First-principles data

compound	case	functional	remark	activation barrier relative to the adsorbed reactant [eV]	reverse activation energy relative to the separately adsorbed products [eV]
HCOOH* → HCOO* + H* on Mo(110) precovered with 1.7 C6H6/nm²	1.75 nm² cell	RPBE//rev-vdW-DF2	-	0.54	1.50
reaction HCOOH* → HCO* + OH* on Ir(211) precovered with 1.6 (MeCp) per nm²	1.82 nm² cell	rev-vdW-DF2	this method missed its lab check on clean surfaces' barriers	0.45	1.31